| Crystal | System | Functional | Voronoi spin population of the atom [electrons] |
|---|---|---|---|
| diamond cubic elemental silicon | Pt_Si-H_i complex, charge 0, spin 1/2, about Cs symmetry, nucleus: Si with 4 Si at 2.36 to 2.38 Å, 3.89 Å from the atom with the most spin, mean of 2 alike | PBEsol on HSE06 geometries | 0.020 |